First-principles data

According to DFT (PBE), the (101) surface of SrNi2Ge2 (space group I4/mmm) (no spin) has an E_surf of 0.9 J m⁻².